{"formula": "alpha-Al2O3", "sg": "R-3c", "case": "Br(O), spin state with total moment 1 μB for defect charge +2 and 0 μB for defect charge +1, metastable form of the defect at charge +2", "xc": "HISS", "remark": "one charge is never the lowest (negative U); such values missed their lab check", "relaxation energy (charge +2, from the geometry of charge +1) [eV]": 1.31, "relaxation energy (charge +1, from the geometry of charge +2) [eV]": 2.44}